We ran PBE+D3(BJ) on rhombohedral alumina (Al2O3) (R-3) (uniaxial ε_[0001] = +2%, ε⊥ = 0) and found that its calculated E_gap is 5.68 eV. Experimentally, unstrained Al2O3 (hR10, R-3c) has a band gap of 8.7 eV (ceramic, >99% purity).